Computed values

crystal; symmetry; case; experimental value; theory; remark; result
BiSbSeTe2; #160; at 1.5 GPa; -; PBE+D3(BJ); without LO-TO splitting; highest-frequency Γ mode without LO–TO splitting 174 1/cm
LiIn; #221; on the lattice of LiPb; -; DFT-PBE; -; "density of electronic states g(E) within roughly 0.2 eV on either side of the Fermi level 0.371 states/eV per atom; mean carrier speed at the Fermi energy 11.57 10⁵ m/s; polycrystalline shear modulus in the Voigt-Reuss-Hill approximation 10.31 GPa; modulus of elasticity (Hill average) 25.54 GPa; C11 20.10 GPa; C12 14.37 GPa"
GeSi2O6; #5; +3% biaxial strain in the (001) plane; -; rigid-ion Morse (force field); -; average volume per atom 14.5 A^3/atom
Cs2PbCdCl6; P4/mmm; +0.5% biaxial strain in the (001) plane; -; DFT-PBEsol; -; "hole effective mass (harmonic mean over directions) 0.249 m₀; ΔE vs. the undeformed cell 0.226 meV per atom; mean biaxial stress (tension positive) 0.312 GPa"
VMoS2Se2; #156; -; -; PBE+D3(BJ); -; "DOS spin polarization near E_F -38.43 %; largest on-site spin moment 0.714 Bohr magnetons"
Ge4Te3Se; #160; -; -; DFT (r2SCAN); -; bulk modulus B_0 32 GPa
Sc2Nb2AuCu; Cm; +0.75% biaxial strain in the (001) plane; -; DFT-PBEsol; doubtful: the average over energy may be far from the value at the Fermi level itself, and can even change the other way; density of electronic states g(E) within roughly 0.2 eV on either side of the Fermi level 0.651 states/eV per atom
PtNi7Si8; #8; at 5 GPa; -; DFT-PBE; -; "a 11.27 angstrom; lattice parameter b 6.681 angstrom; lattice parameter c 5.223 angstrom; ρ_calc 7.012 g cm⁻³; mean nearest-neighbour distance 2.286 angstrom; d_min(Si–first shell) 2.257 angstrom"
Pb2GeSe3; #164; -; -; MACE-MPA-0 (machine-learned potential); -; "polycrystalline shear modulus in the Voigt-Reuss-Hill approximation 23.39 GPa; modulus of elasticity (Hill average) 60.53 GPa; C11 77.44 GPa; C12 27.53 GPa; C13 39.99 GPa; C33 70.41 GPa"
InSbTe3; #8; at 0.5 GPa; -; DFT-PBEsol; -; average volume per atom 35.0 A^3/atom
TaSi2; #139; on the lattice of ZrSi2; -; DFT (r2SCAN); -; lowest zone-center optical phonon frequency (negative if imaginary) 151.5 1/cm
HfGe2NbO8; C222; +2.4% uniaxial strain along [010]; -; DFT-PBE; -; "maximum first-shell O–neighbour separation r_max 2.148 angstrom; average transverse strain -0.660 %"
ZnSe; -; -0.5% biaxial strain in the (001) plane; unstrained ZnSe (zincblende, F-43m): band gap = 2.67 eV; DFT-PBE; -; theoretical minimum direct energy gap 1.153 eV
RuVO4; #65; +1% biaxial strain in the (001) plane, other dimensions held; -; DFT-PBEsol; -; "mean nearest-neighbour distance 1.916 angstrom; d_min(V–first shell) 1.901 angstrom; maximum first-shell V–neighbour separation r_max 1.907 angstrom"
Mg3Zn5O8; #156; P3m1 order with 25% unlike pairs; -; HSE03; -; theoretical minimum direct energy gap 2.792 eV
ZnFeCoO4; #91; -; -; PBE+U; -; "a 5.903 angstrom; lattice parameter c 8.336 angstrom"